gaseous GaCl3(thf)⁺, doublet, cation of: trichloro(tetrahydrofuran)gallium / ωB97X-D3(BJ) / widest Cl–Ga–O angle: 111 °